Q: What does r2SCAN+rVV10 give for rhombohedral Ag4Ge2Te5 (#166)?
A: The width of hyperbolic range is 0.00 eV and the mean interband ε2 from 800 to 2500 nm is 22.

Q: What does r2SCAN give for monoclinic CuMgSr (#12)?
A: The width of hyperbolic range is 0.00 eV and the mean interband ε2 from 800 to 2500 nm is 34.

Q: What does r2SCAN give for orthorhombic Zn6Mg2Ba (#71)?
A: The width of hyperbolic range is 0.00 eV and the mean interband ε2 from 800 to 2500 nm is 43.

Task: estimate the r2SCAN result for orthorhombic Ag10LaSr (#47).
Answer: width of hyperbolic range 0.00 eV and mean interband ε2 from 800 to 2500 nm 34

Task: estimate the r2SCAN result for orthorhombic Cu2NiCa2 (#71).
Answer: width of hyperbolic range 0.00 eV and mean interband ε2 from 800 to 2500 nm 25

Task: estimate the r2SCAN result for orthorhombic AlPdSr (#57).
Answer: width of hyperbolic range 0.00 eV and mean interband ε2 from 800 to 2500 nm 31

Q: What does r2SCAN give for Sc6CuSe2 (P-62m)?
A: The width of hyperbolic range is 0.00 eV and the mean interband ε2 from 800 to 2500 nm is 27.

Task: estimate the r2SCAN+rVV10 result for monoclinic La4Sb2AsTe (#10).
Answer: width of hyperbolic range 0.00 eV and mean interband ε2 from 800 to 2500 nm 1.6